First-principles data

Q: What does r²SCAN give for ScCr2B4 (No. 71) (remark: The state that began with all its spins parallel has moments of quite other sizes, and lies 99 meV per spin above this order in r2SCAN, which is far less than in the model. So its spins don't follow the model, and none of these values can be relied on)?
A: The θCW is -878 K.

Task: estimate the r²SCAN result for HfAu2 (No. 139).
Answer: θCW 34 K

Task: estimate the r2SCAN+U result for europium hydride bromide (EuHBr) (No. 129).
Answer: θCW -5.9 K

Q: What does r2SCAN+U give for Eu3In2P4 (Pnnm)?
A: The θCW is 25 K.

Q: What does r²SCAN give for CrFeGe (No. 164)?
A: The θCW is -359 K.

Q: What does r2SCAN+U give for RbEuAsS3 (P21/c)?
A: The θCW is 1.7 K.

Q: What does r²SCAN give for Ti2Co2Zn (P4/mbm)?
A: The θCW is 120 K.

Task: estimate the r²SCAN result for InVF2 (No. 166).
Answer: θCW -124 K

Q: What does r2SCAN+rVV10 give for K2TaI2Br4 (No. 2)?
A: The θCW is 3.0 K.

Task: estimate the r²SCAN result for CoRhAl2 (No. 123).
Answer: θCW 147 K, speed of the fastest magnons 130 km/s and slowest magnon speed 51 km/s

Q: What does r2SCAN+U give for BaEuZnTe3 (No. 63)?
A: The θCW is -2.3 K.

Q: What does r²SCAN give for AcRhRuO6 (No. 149)?
A: The θCW is 4.3 K, the magnon energy bandwidth is 141 meV, the spin-wave exchange stiffness D is 172 meV Å² and the exchange stiffness A is 1.1 pJ/m.

Task: estimate the r²SCAN result for MoMn4Al (F-43m).
Answer: θCW -1260 K

Q: What does r2SCAN+U give for EuCuTeF (No. 129)?
A: The θCW is -3.7 K.

Task: estimate the r²SCAN result for Y2Fe3Al14 (No. 194).
Answer: θCW 13 K

Q: What does r²SCAN give for Sc4CoRh2 (No. 166)?
A: The θCW is -79 K.